[ωB97M-V/SMD//B3LYP-D4 with no outer waters] aqueous-phase [Ga(C3H4N2)2(H2O)4]3+, octahedral, singlet, ligand bound by 2 ring N, protonated at ring N ×2; ligand, in any protonation state: pyrazole: ligand ring N–Ga Wiberg bond order = 0.49, smallest WBI between Ga and a coordinated water molecule = 0.37, highest Wiberg bond index (WBI) between Ga and a coordinated water molecule = 0.39